Computed values

1. CuCdAs (P6<sub>3</sub>mc, No. 186): r2SCAN meta-GGA crystallographic density D<sub>x</sub> 6.681 g/cm^3, average nearest-neighbor distance ⟨d<sub>NN</sub>⟩ 2.498 angstrom, unit-cell parameter a 4.226 angstrom, c lattice constant 8.063 angstrom, average Cd-site bond length (7 nearest neighbors) 2.767 angstrom
2. Fr<sub>2</sub>Cs<sub>6</sub>Te<sub>3</sub>Se (Fmm2, No. 42): DFT (PBEsol) bulk modulus B 12 GPa